Calculated properties

a mean-field microkinetic model on rev-vdW-DF2 (worse than guessing on published processes) run on thermal ALD of W on W(110) from WCl5, then Zn(C2H5)2, doses: 10 Pa for 2 s then 100 Pa for 10 s, with 5 s purges (remark: this model missed its lab check; no growth of W, with solid C favoured; that may be false, as this functional puts deposition too far uphill) finished: net areal density of W atoms added per cycle at 100 °C = 0.00 atoms/nm², net areal density of W atoms added per cycle at 200 °C = 0.00 atoms/nm², net areal density of W atoms added per cycle at 300 °C = 0.00 atoms/nm², net areal density of W atoms added per cycle at 400 °C = 0.00 atoms/nm²